Computed values

aqueous cleavage of the Si-N bond of Si(NH2)2-NH in the ring Si(NH2)2NH(SiH2NH) (a cluster model of silicon nitride) by F⁻, 1 M etchant, 3 more waters treated explicitly, associative channel
functional: r²SCAN-D4/SMD//B3LYP-D4
remark: this method missed its lab check; the change with temperature is unreliable; ωB97M-V's Si-N barriers are far below those from measured etch rates
lg(k/s⁻¹) per bond from Eyring theory at 80 °C and c(etchant) = 1 mol/L: 3.8

the aqueous cleavage of the Si-C bond of Si(CH2SiH3)(OH)2-CH2SiH3 (a cluster model of SiC or SiCO) by HF, 3 further explicit waters, etchant at 1 mol/L, dissociative path
functional: ωB97M-V/C-PCM//B3LYP-D4
remark: this method missed its lab check; the change with temperature is unreliable
lg(k/s⁻¹) per bond from Eyring theory at 80 °C and c(etchant) = 1 mol/L: -11.3

water-induced Si–O bond scission in aqueous SiF3-OSi(OH)2F (a molecular model of SiO2), associative pathway in pure water, 3 extra explicit H2O
functional: r²SCAN-D4/SMD//B3LYP-D4
remark: this method missed its lab check; the change with temperature is unreliable
base-10 logarithm of the per-bond Eyring rate (s⁻¹) in neat water at 80 °C: 9.1
base-10 logarithm of the per-bond Eyring rate (s⁻¹) in neat water at 160 °C: 8.1

aqueous cleavage of the Hf-O bond of Hf(OH)3-OZr(OH)3 (a cluster model of doped or mixed HfO2) by H3PO4, plus 3 explicit H2O, etchant conc. 1 M, route beginning with attachment of the incoming group to the metal
functional: PBE0-D3(BJ)/SMD//B3LYP-D4
remark: this method missed its lab check; the change with temperature is unreliable; rough, as its top isn't a saddle; B3LYP-D4 and ωB97M-V disagree, so the saddle may be misplaced; the metal has fewer neighbors than in many solids, so may react far more easily than its film; the metal may hold too few waters; ωB97M-V's barriers on metals are below measured ones; forms with a further bridge, which can be much lower, were left out
lg(k/s⁻¹) per bond from Eyring theory at 80 °C and c(etchant) = 1 mol/L: 2.1
lg(k/s⁻¹) per bond from Eyring theory at 160 °C and c(etchant) = 1 mol/L: 3.8

aqueous cleavage of the Si-O bond of Si(OH)2-O in the ring Si(OH)2O(SiH2O)4 (a cluster model of SiO2) by water, associative pathway in pure water, 3 extra explicit H2O
functional: ωB97M-V/C-PCM//B3LYP-D4
remark: this method missed its lab check; the change with temperature is unreliable
base-10 logarithm of the per-bond Eyring rate (s⁻¹) in neat water at 80 °C: -2.1
base-10 logarithm of the per-bond Eyring rate (s⁻¹) in neat water at 160 °C: -1.2

the aqueous cleavage of the Si-O bond of Si(OH)F2-OSi(OH)3 (a cluster model of SiO2) by water (helped by H3PO4), 3 further explicit waters, etchant at 1 mol/L, associative path
functional: r²SCAN-D4/SMD//B3LYP-D4
remark: this method missed its lab check; the change with temperature is unreliable
lg(k/s⁻¹) per bond from Eyring theory at 80 °C and c(etchant) = 1 mol/L: 4.2
lg(k/s⁻¹) per bond from Eyring theory at 160 °C and c(etchant) = 1 mol/L: 3.5

the aqueous cleavage of the Si-H bond of Si(OH)2F-H by water, 3 further explicit waters, in pure water, associative path
functional: r²SCAN-D4/SMD//B3LYP-D4
remark: this method missed its lab check; the change with temperature is unreliable
base-10 logarithm of the per-bond Eyring rate (s⁻¹) in neat water at 80 °C: 2.4
base-10 logarithm of the per-bond Eyring rate (s⁻¹) in neat water at 160 °C: 2.8

aqueous cleavage of the Si-Si bond of Si(OSiH3)3-SiH3 (a cluster model of silicon under its native oxide) by water, associative pathway in pure water, 3 extra explicit H2O
functional: ωB97M-V/C-PCM//B3LYP-D4
remark: this method missed its lab check; the change with temperature is unreliable
base-10 logarithm of the per-bond Eyring rate (s⁻¹) in neat water at 80 °C: -6.7
base-10 logarithm of the per-bond Eyring rate (s⁻¹) in neat water at 160 °C: -4.7

aqueous-phase Si–N bond rupture by HF at a corner Si(OH)-NH linkage (silicon nitride modelled as a Si4(NH)6 cage with H on its other corners), 1 M etchant, 3 more waters treated explicitly, associative channel
functional: PBE0-D3(BJ)/SMD//B3LYP-D4
remark: this method missed its lab check; the change with temperature is unreliable; ωB97M-V's Si-N barriers are far below those from measured etch rates
lg(k/s⁻¹) per bond from Eyring theory at 80 °C and c(etchant) = 1 mol/L: 9.2

the aqueous cleavage of the Si-Si bond of Si(SiH3)2(OH)-SiH3 (a cluster model of silicon) by F⁻, 2 further explicit waters, etchant at 1 mol/L, associative path
functional: LC-ωPBE-D3(BJ)/SMD//B3LYP-D4
remark: this method missed its lab check; the change with temperature is unreliable
lg(k/s⁻¹) per bond from Eyring theory at 80 °C and c(etchant) = 1 mol/L: 1.5

water attack in the aqueous phase that breaks the Si–Si bond of SiH2-Si on a (100)-type edge of a ten-atom silicon cage passivated with hydrogen, direct reaction in pure water with 3 more waters included explicitly, no intermediate adduct
functional: PBE0-D3(BJ)/SMD//B3LYP-D4
remark: this method missed its lab check; the change with temperature is unreliable; rough, as its top isn't a saddle
base-10 logarithm of the per-bond Eyring rate (s⁻¹) in neat water at 80 °C: -7.2
base-10 logarithm of the per-bond Eyring rate (s⁻¹) in neat water at 160 °C: -5.1

the aqueous cleavage of the Si-N bond of Si(NHSiH3)2F-NHSiH3 (a cluster model of silicon nitride) by water (helped by F⁻), 3 further explicit waters, etchant at 1 mol/L, associative path
functional: ωB97M-V/C-PCM//B3LYP-D4
remark: this method missed its lab check; the change with temperature is unreliable; ωB97M-V's Si-N barriers are far below those from measured etch rates
lg(k/s⁻¹) per bond from Eyring theory at 80 °C and c(etchant) = 1 mol/L: 1.9

the aqueous oxidation of the Si-Si bond of Si(OSiH3)(SiH3)2-SiH3 (a cluster model of silicon under its native oxide) by HO2⁻, 3 further explicit waters, etchant at 1 mol/L, multistep oxidation
functional: LC-ωPBE-D3(BJ)/SMD//B3LYP-D4
remark: this method missed its lab check; the change with temperature is unreliable; rough, as its top isn't a saddle
lg(k/s⁻¹) per bond from Eyring theory at 80 °C and c(etchant) = 1 mol/L: 6.2

Ge–N bond cleavage in Ge(OH)3-NH2 (a cluster model of the oxidized germanium nitride surface) by F⁻ in aqueous solution, 1 M etchant, 3 more waters treated explicitly, associative channel
functional: DLPNO-CCSD(T)/CBS//B3LYP-D4 plus ωB97M-V/SMD solvation
remark: this method missed its lab check; the change with temperature is unreliable
lg(k/s⁻¹) per bond from Eyring theory at 80 °C and c(etchant) = 1 mol/L: 3.3

aqueous Si-Ge scission with HF as the etching species (SiHF2-GeH3 cluster for SiGe), 1 M etchant, 3 more waters treated explicitly, associative channel
functional: r²SCAN-D4/SMD//B3LYP-D4
remark: this method missed its lab check; the change with temperature is unreliable; ωB97M-V's barriers for Ge and SiGe are far above those from measured etch rates
lg(k/s⁻¹) per bond from Eyring theory at 80 °C and c(etchant) = 1 mol/L: 3.2

the aqueous cleavage of the Ge-H bond of GeH(GeH3)F-H (a cluster model of germanium) by HF, 3 further explicit waters, etchant at 1 mol/L, associative path
functional: ωB97M-V/C-PCM//B3LYP-D4
remark: this method missed its lab check; the change with temperature is unreliable; ωB97M-V's barriers for Ge and SiGe are far above those from measured etch rates
lg(k/s⁻¹) per bond from Eyring theory at 80 °C and c(etchant) = 1 mol/L: -8.4

aqueous oxidation of the Si-Si bond of Si(SiH3)(CH3)(OH)-SiH3 (a cluster model of silicon with carbon) by H2O2, multistep oxidation in 1 M etchant with 3 extra explicit solvent waters
functional: ωB97M-V/C-PCM//B3LYP-D4
remark: this method missed its lab check; the change with temperature is unreliable
lg(k/s⁻¹) per bond from Eyring theory at 80 °C and c(etchant) = 1 mol/L: -7.0

hydrolytic cleavage of the gallium–arsenic bond of the GaAs model compound Ga(OH)2(H2O)-AsH2 by H3O⁺ in aqueous acid, hydrolysis reaction, 2 additional explicit waters, etchant concentration 1 mol/L
functional: ωB97M-V/C-PCM//B3LYP-D4
remark: this method missed its lab check; the change with temperature is unreliable; the metal has fewer neighbors than in many solids, so may react far more easily than its film; the metal may hold too few waters; ωB97M-V's barriers on metals are below measured ones
lg(k/s⁻¹) per bond from Eyring theory at 80 °C and c(etchant) = 1 mol/L: -0.1
lg(k/s⁻¹) per bond from Eyring theory at 160 °C and c(etchant) = 1 mol/L: 2.3

water-induced Ga–P bond scission in aqueous Ga(OH)2(H2O)-PH2 (a molecular model of GaP), 2 extra explicit H2O, pure water, hydrolysis reaction
functional: LC-ωPBE-D3(BJ)/SMD//B3LYP-D4
remark: this method missed its lab check; the change with temperature is unreliable; the metal has fewer neighbors than in many solids, so may react far more easily than its film; the metal may hold too few waters; ωB97M-V's barriers on metals are below measured ones
base-10 logarithm of the per-bond Eyring rate (s⁻¹) in neat water at 80 °C: 3.2
base-10 logarithm of the per-bond Eyring rate (s⁻¹) in neat water at 160 °C: 3.2

the aqueous cleavage of the B-O bond of B(OH)F-OSi(OH)3 (a cluster model of borosilicate glass) by water, 3 further explicit waters, in pure water, associative path
functional: PBE0-D3(BJ)/SMD//B3LYP-D4
remark: this method missed its lab check; the change with temperature is unreliable
base-10 logarithm of the per-bond Eyring rate (s⁻¹) in neat water at 80 °C: 6.9
base-10 logarithm of the per-bond Eyring rate (s⁻¹) in neat water at 160 °C: 6.3

the aqueous cleavage of the Si-H bond of SiH(SiH3)2-H (a cluster model of silicon) by NH3, 3 further explicit waters, etchant at 1 mol/L, direct path with no adduct
functional: r²SCAN-D4/SMD//B3LYP-D4
remark: this method missed its lab check; the change with temperature is unreliable; rough, as its top isn't a saddle
lg(k/s⁻¹) per bond from Eyring theory at 80 °C and c(etchant) = 1 mol/L: -11.7

wet-etch step in which aqueous OH⁻ breaks the Si-O bond of SiF2-O in a SiF2O(SiH2O)2 ring model of strained SiO2, 1 M etchant, 3 more waters treated explicitly, associative channel
functional: r²SCAN-D4/SMD//B3LYP-D4
remark: this method missed its lab check; the change with temperature is unreliable
lg(k/s⁻¹) per bond from Eyring theory at 80 °C and c(etchant) = 1 mol/L: 7.8

Si-O bond breaking by OH⁻(aq) in SiO2 modeled as a SiF3-OSiH3 cluster, 1 M etchant, 3 more waters treated explicitly, associative channel
functional: r²SCAN-D4/SMD//B3LYP-D4
remark: this method missed its lab check; the change with temperature is unreliable
lg(k/s⁻¹) per bond from Eyring theory at 80 °C and c(etchant) = 1 mol/L: 4.3

aqueous oxidation of the Si-Si bond of SiH3-SiH3 (a cluster model of silicon) by H2O2 with H3O⁺, 3 extra waters included explicitly, relative to the preassociated etchant at 1 M, single-step oxidation path
functional: r²SCAN-D4/SMD//B3LYP-D4
remark: this method missed its lab check; the change with temperature is unreliable
log10 of the Eyring rate constant per bond (s⁻¹) at 80 °C and 1 M preassociated etchant: -0.5

Si–C bond cleavage in the SiC or SiCO cluster model Si(OH)2F-CH2SiH3 by OH⁻ in aqueous solution, 1 M etchant, 3 more waters treated explicitly, associative channel
functional: PBE0-D3(BJ)/SMD//B3LYP-D4
remark: this method missed its lab check; the change with temperature is unreliable
lg(k/s⁻¹) per bond from Eyring theory at 80 °C and c(etchant) = 1 mol/L: -4.4

breaking of the silicon-silicon bond in Si(OH)3-SiH3 (a molecular model of silicon) by the OH⁻ ion in water, no further explicit waters, etchant at 1 mol/L, associative path
functional: LC-ωPBE-D3(BJ)/SMD//B3LYP-D4
remark: this method missed its lab check; the change with temperature is unreliable; with so few waters the separated reactants lie too high, so the etchant seems too reactive
lg(k/s⁻¹) per bond from Eyring theory at 80 °C and c(etchant) = 1 mol/L: 4.4

aqueous-phase oxidation of GeH3-SnH3 (a model cluster for GeSn) with H2O2 at the Ge-Sn bond, one-step oxidation pathway at c_etchant = 1 M, model with 3 additional explicit H₂O
functional: PBE0-D3(BJ)/SMD//B3LYP-D4
remark: this method missed its lab check; the change with temperature is unreliable
lg(k/s⁻¹) per bond from Eyring theory at 80 °C and c(etchant) = 1 mol/L: -10.4

reaction Si(SiH3)2(OH)-SiH3 + HF (Si-Si cleavage, aqueous, Si cluster model), no further explicit waters, etchant at 1 mol/L, direct path with no adduct
functional: ωB97M-V/C-PCM//B3LYP-D4
remark: this method missed its lab check; the change with temperature is unreliable
lg(k/s⁻¹) per bond from Eyring theory at 80 °C and c(etchant) = 1 mol/L: -12.2

aqueous-phase scission of the Si-O linkage by F⁻ in the Si(OSiH3)2(CH3)-OSiH3 cluster representing a low-κ organosilicate dielectric, 1 M etchant, 3 more waters treated explicitly, associative channel
functional: r²SCAN-D4/SMD//B3LYP-D4
remark: this method missed its lab check; the change with temperature is unreliable
lg(k/s⁻¹) per bond from Eyring theory at 80 °C and c(etchant) = 1 mol/L: 0.0

silicon nitride wet-etch step in which H2O cleaves the Si-N bond of the model cluster Si(NH2)2F-NHSiH3 in aqueous solution, associative pathway in pure water, 3 extra explicit H2O
functional: ωB97M-V/C-PCM//B3LYP-D4
remark: this method missed its lab check; the change with temperature is unreliable; ωB97M-V's Si-N barriers are far below those from measured etch rates
base-10 logarithm of the per-bond Eyring rate (s⁻¹) in neat water at 80 °C: 0.9
base-10 logarithm of the per-bond Eyring rate (s⁻¹) in neat water at 160 °C: 1.1

the aqueous cleavage of the Si-Si bond of SiH(SiH3)2-SiH3 (a cluster model of silicon) by H2F3⁻, 3 further explicit waters, etchant at 1 mol/L, associative path
functional: r²SCAN-D4/SMD//B3LYP-D4
remark: this method missed its lab check; the change with temperature is unreliable
lg(k/s⁻¹) per bond from Eyring theory at 80 °C and c(etchant) = 1 mol/L: -4.9

Si-O bond breaking by HF2⁻(aq) in SiO2 modeled as a Si(OH)F2-OSiH3 cluster, 1 M etchant, 2 more waters treated explicitly, associative channel
functional: DLPNO-CCSD(T)/CBS//B3LYP-D4 plus ωB97M-V/SMD solvation
remark: this method missed its lab check; the change with temperature is unreliable
lg(k/s⁻¹) per bond from Eyring theory at 80 °C and c(etchant) = 1 mol/L: 5.2